At the PBEsol level, the (10-10) InGaS3 surface [R32] (3.7 Å thick film) shows an E_vac − E_CBM of 4.41 eV.
At the PBEsol level, the (100) CsCNS surface [Pnma] (7.9 Å thick film) shows an E_vac − E_CBM of 1.30 eV.
According to PBEsol, a sheet of W2S3Se [Cm] (2 layers) (remark: doubtful) has an E_vac − E_CBM of 4.29 eV.
According to HSE06, the (11-20) Al2CS surface [R3m] (5.2 Å thick film) has an E_vac − E_CBM of 4.09 eV.
According to HSE06, the (010) surface of GeSi5 [Imm2] (11.7 Å film, hydrogen-capped) has an E_vac − E_CBM of 3.36 eV.
At the PBE level, the (001) rock-salt NaCl surface (8.4 Å thick film) shows an E_vac − E_CBM of 1.75 eV. Experiment gives NaCl (rock salt, Fm-3m) an electron affinity of 0.5 eV (single crystal, from lowering of Na work function at Na colloids in NaCl, photoconductivity versus photoemission threshold).
According to r²SCAN, a nanosheet of ordered W0.5Mo0.5Se2 [C2/m] (thickness 1 layer) has an E_vac − E_CBM of 3.83 eV.
According to PBEsol, the (11-20) surface of Cd2PCl [P3m1] (4.3 Å film) has an E_vac − E_CBM of 3.77 eV.
At the LDA level, a nanosheet of BiSbTe3 [P2/m] (2 layers thick) shows an E_vac − E_CBM of 4.61 eV.
At the PBE+rVV10L level, the (11-20) InAlPAs surface [R3m] (10.1 Å thick film) shows an E_vac − E_CBM of 4.36 eV.
According to r²SCAN, a N-on-O substitution in a sheet of Tl2O (thallous oxide) (1 out of 12) has an E_vac − E_CBM of 4.07 eV.
At the PBEsol level, the (11-20) CdZnSeTe surface [R3m] (8.8 Å thick film) shows an E_vac − E_CBM of 4.11 eV.
At the PBE+D3(BJ) level, the (10-10) ordered Ge0.75Sn0.25 surface [P-3m1] (film thickness: 10.8 Å, termination: H) shows an E_vac − E_CBM of 4.06 eV.
According to RPBE, the (100) R-niobia surface (19.3 Å thick film) has an E_vac − E_CBM of 4.33 eV. Measurements on Nb2O5 (phase not stated) find an electron affinity of 4.25 eV (from conduction band minimum versus vacuum).
According to HSE06, the (11-20) ZnInAlS4 surface [R3m] (9.9 Å thick film) has an E_vac − E_CBM of 4.09 eV.
According to PBE, a nanosheet of In5GaTe2Se4 has an E_vac − E_CBM of 4.21 eV.
At the PBE level, a nanosheet of rhombohedral chromium(III) bromide (3 layers thick) shows an E_vac − E_CBM of 4.70 eV.
At the PBE level, the (110) surface of zinc-blende InAs [F-43m] (4.3 Å film) shows an E_vac − E_CBM of 3.43 eV. In experiments on it, the electron affinity is 4.9 eV (single crystal, (110) face, photoelectric threshold minus gap).
According to r²SCAN, the (11-20) Be2YN2Br surface [P-6m2] (6.3 Å thick film) (remark: doubtful: the cells may differ in a second way, such as a distortion that only some of them made, so their differences needn't come from the stated change) has an E_vac − E_CBM of 2.38 eV.
At the PBE+D3(BJ) level, a nanosheet of 6H-cadmium(II) iodide [P-3m1] (2 layers thick) shows an E_vac − E_CBM of 3.93 eV.
At the HSE06@PBE level, the (110) 3C-carborundum surface (film thickness: 10.8 Å, termination: H) shows an E_vac − E_CBM of 2.95 eV.
At the PBE+D3(BJ) level, a nanosheet of Hf2ZrSe6 [C2/m] (2 layers thick) shows an E_vac − E_CBM of 5.10 eV.
At the LDA level, a neutral S antisite on the Se site in a sheet of ordered GaSe0.5S0.5 (cell size N_atoms = 32) shows an E_vac − E_CBM of 4.16 eV.
At the LDA level, a sheet of B2CSe [R3m] (1 layer) (remark: doubtful) shows an E_vac − E_CBM of 3.41 eV.